Calculations on an In atom (neighbours O at 2.12, 2.43 and 2.45 Å; H at 1.76 Å; nearest metal Zn at 3.09 Å; 1.69 Å from the defect) with the most spin in its sphere at an O vacancy with one H 2.7 Å away (charge 0; as H on metal; the missing O was bonded to 2 In and 1 Zn; the metals nearest to the vacant site are In at 1.7 Å, Zn at 2.1 Å, In at 2.2 Å, In at 3.1 Å and Zn at 3.7 Å) in amorphous indium-zinc oxide (1:1 In:Zn) with HSE06 on r2SCAN geometries (remark: not checked against measurements; a learned potential made the glass; this method's Ga and In couplings were 30 to 70% too small in two measured radicals; the isotropic part lacks core polarization; this form is never the stable one in HSE06) yield an isotropic ¹¹⁵In hyperfine coupling of 2324 MHz, a principal ¹¹⁵In hyperfine value (smallest in size) of 2187 MHz, a principal ¹¹⁵In hyperfine value (middle in size) of 2193 MHz and a principal ¹¹⁵In hyperfine value (largest in size) of 2592 MHz.
With DFT-r2SCAN, we obtain for C on Al's site next to La on Al's site in alpha-Al2O3 in R-3c (charge -1, C1 symmetry, local vibrational mode: the highest of 2) a share of the mode's kinetic energy (on the defect's C) of 0.56, a share of the mode's kinetic energy (on an O 1.35 Å from the defect's C) of 0.22, a share of the mode's kinetic energy (on an O 1.36 Å from the defect's C) of 0.18 and an angle of the motion from the c axis (for the defect's C) of 55 degrees.
Calculations on a single Co adatom at a B step (with a triangular microfacet) of Mg(0001) with r2SCAN+rVV10 (remark: the adatom is metastable, as it's lower once it enters or rearranges the surface) yield a distance to the nearest Mg atom (at the step's foot) of 2.54 Å and a magnitude of its Hirshfeld spin moment (at the step's foot) of 2.05 μB.
Calculations on amorphous In-Zn oxide (In:Zn = 5:1) (defect-free, quenched sample 6) with LAK ΔSCF on r2SCAN geometries (remark: such values missed their lab check; a learned potential made the glass) yield a change in the mean binding-energy difference O 1s less In 3d (relative to crystalline In2O3) of -0.20 eV and a change in the mean binding-energy difference O 1s less Zn 2p (relative to crystalline ZnO) of -0.52 eV.
Calculations on an O atom (bonded to 2 In and 2 Zn; 3.18 Å from the defect) at an O vacancy holding two H (charge +2; as one H on metal and a hydroxyl; the missing O was bonded to 1 In and 2 Zn; nearest metals Zn at 1.9 Å, Zn at 2.0 Å, In at 2.2 Å, Zn at 2.7 Å and Zn at 3.1 Å) in a-InGaZnO (In:Ga:Zn = 5:1:6) with LAK on r2SCAN geometries (remark: such values missed their lab check; a learned potential made the glass) yield a quadrupole coupling C_Q of ¹⁷O of 1.73 MHz.
With DFT-r2SCAN, we obtain for interfacial Ge at coincident Mo(110)/3C-SiC(111) (Si-terminated) (interfacial solute density of one atom per 0.84 nm², 6:5 surface cells in coincidence at 19.5°, SiC side strained by 2.3% and 0.2%) (remark: this method missed its lab check; an idealized interface, with no sites tried inside the SiC) a Rice-Wang change in the work of separation per solute atom (negative if embrittling) (solute on the Mo fracture surface) of -1.60 eV and a change in the work of separation per area (solute on the Mo fracture surface) of -0.30 J/m².
Calculations on diffusion of interstitial Ta in titanium diboride (TiB$_{2}$) in P6/mmm, no. 191 with optB86b-vdW on r2SCAN geometries (remark: not checked against measurements) yield a migration barrier (within the (001) plane) of 3.61 eV and a upper bound on the migration barrier (in all three dimensions) of 4.27 eV.
With HSE06 at r2SCAN's lattice, we obtain for the F$_\text{N}$–Ge$_\text{Ga}$ center in wurtzite gallium nitride (q = +1, point group Cs) a mean distance from F to 3 Ga neighbours (for the defect's F) of 2.036 Å.
Calculations on Ru on Ti's site in tetragonal SrTiO3 in I4/mcm (charge -1, spin 1/2, about C4h symmetry, nucleus: O with 2 Ti at 1.93 to 1.99 Å and 2 Sr at 2.67 to 2.68 Å, 4.47 Å from the atom with the most spin, mean of 4 alike) with DFT-HSE06 (remark: some of the distortion may be the host's own) yield an isotropic ¹⁷O hyperfine coupling a of -0.48 MHz, an axial ¹⁷O hyperfine coupling b (A∥ = a + 2b) of -0.56 MHz, a quadrupole coupling eQVzz/h of ¹⁷O of -1.16 MHz, a field-gradient asymmetry η of 0.13, a net spin on the atom (in its Voronoi cell) of 0.003 electrons and a net p spin on the atom (in its PAW sphere) of 0.002 electrons.
With r2SCAN+rVV10, we obtain for a free-standing (001) film of 6 cation layers cut from monoclinic (P21/c) ZrO2 (2×1 cell, bare, doped with 1 Al for Zr and 1 F for O per 54 Å² cell, dopants in the outermost cation layer) (remark: not checked against measurements) a solution energy (taking up corundum and HF and giving off monoclinic ZrO2 and H2O) of -1.464 eV per Al and a change on doping in the vacuum-level step (face near the dopants minus far face) of 0.35 eV.
Calculations on NO adsorbed on Ge(100)-(2×1), with one Cl on each dimer atom (coverage 0.78 per nm², intact) with r2SCAN+rVV10 (remark: at best metastable, as a reacted form is lower in r2SCAN+rVV10) yield a net Bader charge on the adsorbate of -0.08 e, a vacuum level shift on adsorption of -0.03 eV and a magnitude of the adsorbate's Hirshfeld spin moment of 0.91 μB.
With DFT-HSE06, we obtain for the point defect Ni$_\text{Si}$ in zinc blende Si$_{0.5}$Ge$_{0.5}$ (ordered alloy, paramagnetic S = 1/2 centre, net charge +1, ~C3v) (remark: sensitive to the k-mesh) a net spin on all the Ge atoms of 0.21 electrons, a net spin on all the Ni atoms of 0.69 electrons and a net spin on all the Si atoms of 0.10 electrons.
Calculations on Pb on Mg's site in MgO in Fm-3m (charge +2, no free-carrier scattering, 1e20 defects/cm³) with r2SCAN + T-matrix and Boltzmann transport (remark: this method missed its lab check on dopants that give free carriers) yield a mean phonon-defect scattering rate from the mass change alone (2 THz) of 15 ns⁻¹, a mean phonon-defect scattering rate from the mass change alone (3 THz) of 680 ns⁻¹, a mean phonon-defect scattering rate from the mass change alone (4 THz) of 150 ns⁻¹, a mean phonon-defect scattering rate from the mass change alone (6 THz) of 45 ns⁻¹, a mean phonon-defect scattering rate from the mass change alone (8 THz) of 27 ns⁻¹ and a mean phonon-defect scattering rate from the mass change alone (12 THz) of 22 ns⁻¹.
With RPBE//rev-vdW-DF2, we obtain for Al(C$_{2}$H$_{5}$)$_{2}$* + CuI* -> Al(C$_{2}$H$_{5}$)$_{2}$I* + Cu* on Al/Cu-terminated η2 CuAl (001) (lattice parameters b < c < a) (remark: this method puts whole depositions too far uphill) a reaction energy (each species adsorbed separately) of 0.34 eV.
Calculations on Fe diffusion by exchange with a vacancy in hafnium nitride (HfN) in Fm$\bar{3}$m, no. 225 (on the N sublattice, in a pair with one N vacancy) with DFT-r2SCAN yield a Bader charge of Fe (in the lowest state) of -2.01 e, a magnetic moment of Fe (in the lowest state) of 0 μB, a relaxation volume (in the lowest state) of 10.5 Å³ and a shortest Fe-Hf distance (in the lowest state) of 2.31 Å.
With r2SCAN+rVV10, we obtain for a shorted capacitor of polar (Pca21) Hf0.5Zr0.5O2 (001) between Ru(0001) electrodes (8 cation planes thick, ordered alloy, hcp Ru strained to fit the film, abrupt single-domain model, polarization counted from cubic fluorite, polarized from bottom to top, with one O moved from the film's outermost layer into the electrode at the bottom interface, one per 79 Å², neutral cell) (remark: not checked against measurements; the electrode is strained by up to 5.9%) a distance from the emptied site to the nearest Zr (after relaxation) of 2.35 Å, a distance from the emptied site to the nearest Ru (after relaxation) of 1.93 Å, a distance from the emptied site to the nearest O (after relaxation) of 2.09 Å, a distance from the emptied site to the nearest Hf (after relaxation) of 2.15 Å, a distance from the moved O to the nearest Ru (after relaxation) of 1.99 Å and a distance from the moved O to the nearest O (after relaxation) of 2.34 Å.